## bare W(110), bis(acetylacetonato)dioxomolybdenum adsorbed on a full inhibitor layer of butanethiol (bound by BuSH → C4H9S* + ½ H2; 6.1 per nm²), 1.48 nm² cell, gas at 10 Pa
transition-state theory on rev-vdW-DF2//r²SCAN+rVV10 results
remark: not checked against measurements; with estimated vibrations
common logarithm of the fraction of sites occupied by the intact molecule at equilibrium at 250 °C, disregarding reactions: -9.7

## TiN(100) (clean surface), MoCl5 adsorbed on a full inhibitor layer of iodoethane (bound by EtI → C2H5* + I*; 1.7 per nm²), surface cell area 1.78 nm², p = 10 Pa
transition-state theory on optB88-vdW//r²SCAN+rVV10 results
remark: not checked against measurements; its electronic state is in doubt; the inhibitors move aside, over an unknown barrier; with estimated vibrations
common logarithm of the fraction of sites occupied by the intact molecule at equilibrium at 400 °C, disregarding reactions: 0.0